Compound & Symmetry & Theory & Mean atomic volume [Å³/atom] \\
\hline
In3GaP4 & No. 8 & PBEsol & 24.0 \\